Ir(CH2CHCH2)* → Ir* + CH2CHCH2* (IrSi(011), b < a < c, Si-terminated, precovered with 15.3 Si nm⁻²), in-plane cell area 1.57 nm² by optB88-vdW//rev-vdW-DF2 (remark: the same calculation in rev-vdW-DF2 missed its lab check on clean surfaces' barriers; the surface itself rearranges; the layer is metastable; the clean surface was searched harder than the layer; no saddle was found on the path) => E_max(covered) − E_max(clean) along the proposed path, each referenced to the gas -2.83 eV
MoO2(acac)2* → MoO(acac)2* + O* on the Mo(321) surface carrying 7.8 adsorbed H per nm², 1.67 nm² cell, acac: acetylacetonate by rev-vdW-DF2 (remark: this method missed its lab check on clean surfaces' barriers; the barrier may be far too high, as the path may not begin at the reactant's lowest pose; the clean surface was searched harder than the layer; no saddle was found on the path) => E_max(covered) − E_max(clean) along the proposed path, each referenced to the gas 1.05 eV
the reaction N2O* → N2* + O* on Ir(111) precovered with 1.9 (EtCp) per nm², 1.61 nm² cell by r²SCAN+rVV10//rev-vdW-DF2 (remark: the same calculation in rev-vdW-DF2 missed its lab check on clean surfaces' barriers; no saddle was found on the path; the clean surface's cell may differ in width) => E_max(covered) − E_max(clean) along the proposed path, each referenced to the gas -0.35 eV